Crystal	Space group	System	Functional	Surface energy [J/m²]
orthorhombic ZrSb	Cmcm	(010)-oriented surface, Sb-terminated, with 2 Sb beneath	r2SCAN	0.91